Computed values

| compound | space group | theory | result | experiment |
|---|---|---|---|---|
| RbVO2 | No. 122 | GGA-PBE | density 4.02 g/cc; energy relative to competing phases 185 meV/atom; crystal binding energy relative to isolated atoms 5.02 eV/atom; density of states at the Fermi level 0.29 per eV per atom | - |
| AgInTe2 | P-4m2 | r²SCAN+rVV10 | density 5.94 g/cc; energy relative to competing phases 10 meV/atom; crystal binding energy relative to isolated atoms 3.02 eV/atom | AgInTe2 (I-42d): cohesive energy = 2.68 eV per atom (heat of atomization); AgInTe2 (chalcopyrite, I-42d): density = 6.12 g/cm³ (X-ray) |
| Cu2MgO4 | I41/a | r²SCAN+rVV10 | density 5.39 g/cc; energy relative to competing phases 6 meV/atom; crystal binding energy relative to isolated atoms 4.40 eV/atom | - |
| Mn2O3 | No. 9 | r²SCAN+U | density 5.06 g/cc; energy relative to competing phases 57 meV/atom | Mn2O3 (α, Ia-3): density = 4.89 g/cm³ (298 K) |
| KMgP | No. 129 | GGA-PBE | density 2.06 g/cc; crystal binding energy relative to isolated atoms 2.62 eV/atom | - |
| TiTa2Os5 | No. 123 | GGA-PBE | density 18.32 g/cc; energy relative to competing phases 218 meV/atom; crystal binding energy relative to isolated atoms 8.04 eV/atom; density of states at the Fermi level 1.16 per eV per atom | - |
| LuScCo6B4 | No. 191 | r²SCAN | density 8.32 g/cc; energy relative to competing phases 8 meV/atom; crystal binding energy relative to isolated atoms 5.57 eV/atom; density of states at the Fermi level 0.35 per eV per atom | - |
| Cr2CH2 | No. 164 | r²SCAN+rVV10 | density 5.31 g/cc; crystal binding energy relative to isolated atoms 4.03 eV/atom; density of states at the Fermi level 0.372 per eV per atom | - |